Simulation summary

cubic GaAl<sub>3</sub>P<sub>4</sub> (space group P-43m), Ru-for-Ga substitution (RuGa), ordered alloy by r²SCAN with HSE06 band edges (remark: such peaks were too low in GaN) => peak photon energy emitted if electron capture by the +1 charge state is radiative 0.97 eV
stibnite Sb2S3 (space group Pnma), C on Sb's site, on the 4c site with 5 S neighbours at a mean 2.70 Å by r²SCAN+rVV10 with HSE06 band edges (remark: such peaks were too low in GaN; this method missed its lab check on levels) => vertical emission energy for radiative hole capture by the -1 state 1.27 eV